First-principles data

[DFT-r2SCAN] Ga₄AlAsPSb₃ (P1, #1): V/N = 25.7 Å^3/atom
[DFT-PBEsol] Pb₃ZrTi₂O₉ (P4mm, #99), biaxial ε_∥ = +1.5%, (001) plane: electron band mass = 0.83 m0
[DFT-PBE] wurtzite GaP (P6₃mc, #186): bulk elastic modulus = 77 GPa [experimental value: GaP (zincblende, F-43m): bulk modulus 88 GPa]
[PBE0] GaB₃P₄ (Cm, #8): calculated minimum direct band gap = 2.300 eV
[rigid-ion Morse (force field)] TiSiO4 (I41md): lowest zone-centre optic mode frequency (negative when imaginary) = -50.99 cm⁻¹
[DFT-PBEsol] BaSrHf₂O₆ (P4/mmm, #123), biaxial ε_∥ = -1%, (100) plane: V/N = 13.8 Å^3/atom
[DFT-PBEsol] PbO, ultrathin sheet, both in-plane lattice constants changed by +0.5%: IP = 4.66 eV
[DFT-r2SCAN] Y₂AlAs₃ (P6̄m2, #187): N(E) within ~0.2 eV of E_F = 0.170 states/eV per atom
[GLLB-SC] ordered Mg₀.₂₅Zn₀.₇₅O (P3m1, #156), biaxial ε_∥ = -0.8%, (0001) plane: electron band mass = 0.29 m0
[MACE-MPA-0 (machine-learned potential)] zinc-blende AlP (F4̄3m, #216): bulk elastic modulus = 96 GPa [experimental value: bulk modulus 95 GPa]
[rigid-ion Morse (force field)] ordered Zr₀.₅Ti₀.₅O₂ (Cmmm, #65), biaxial ε_∥ = -0.8%, (100) plane: strain energy = 2.279 meV/atom, ⟨σ_∥⟩ (tension positive) = -3.969 GPa
[rSCAN] ZrGeSiO₆ (P2, #3) (remark: doubtful: it includes the strain energy of another functional's geometry): formation energy per atom = -2.68 eV atom⁻¹
[DFT-r2SCAN] LiCo₂Sn (Fm3̄m, #225): V/N = 12.7 Å^3/atom
[DFT-PBEsol] CaMg₂Cl₆, ultrathin sheet: IP = 8.19 eV
[PET-OMat-S (machine-learned potential)] AuCo₃Sn₄ (C2/m, #12): bulk elastic modulus = 107 GPa
[revPBE+D3(BJ)] CuAu-type Ga₀.₅In₀.₅P: V/N = 22.5 Å^3/atom
[PET-OMat-S (machine-learned potential)] MnCuPtGa (F4̄3m, #216): elastic stiffness coefficient c11 = 132.4 GPa, elastic stiffness coefficient c12 = 149.4 GPa, elastic stiffness coefficient c44 = 74.29 GPa
[MS2] SnMoTe4 (P2/m) (remark: doubtful: it includes the strain energy of another functional's geometry): formation energy per atom = -0.09 eV atom⁻¹
[r2SCAN+rVV10] LiNiP₂O₇ (C2, #5), biaxial ε_∥ = +1.6%, (100) plane: max. atomic spin moment m_s = 1.036 Bohr magnetons
[r2SCAN+D3(BJ)] ZrSe₃ (P2₁/m, #11), -0.75% axial strain in the [100] direction: strain energy = 0.472 meV/atom, stress along the uniaxial loading direction (positive for tension) = -0.796 GPa
[DFT-PBE] VNi15Al4 (P4/mmm): a = 3.556 angstrom, lattice constant c = 17.74 angstrom
[PBE+D3] Cd2SSe (R3m): calculated band-gap energy = 0.82 eV
[DFT-PBEsol] ScBi₂FeO₆ (R3, #146), biaxial ε_∥ = +2.4%, (0001) plane: V/N = 13.3 Å^3/atom
[DFT-r2SCAN] Bi₂Te₃, ultrathin sheet (remark: doubtful: it includes the strain energy of another functional's geometry): formation energy per atom = -0.26 eV atom⁻¹